An O atom (neighbours Ga at 1.84 Å (which has 4 O), Zn at 1.94 Å (4 O), In at 2.14 Å (6 O); 3.08 Å from the defect) at an O vacancy (charge +2; the missing O was bonded to 1 Ga and 2 Zn; nearest metals Ga at 2.0 Å, Zn at 2.1 Å, Zn at 2.7 Å, Ga at 3.1 Å and Ga at 3.1 Å) in amorphous InGaZnO4 generated with a cooling rate of 3 K/ps was studied in HSE06 ΔSCF on r2SCAN geometries (remark: not checked against measurements; a learned potential made the glass; the structure isn't a minimum in HSE06; includes a lasting rearrangement of the glass; without the cell's charged background, about 0.2 eV higher per unit of positive charge), where its core-level O 1s binding-energy shift (relative to its element's mean in the defect-free film) equals -0.27 eV.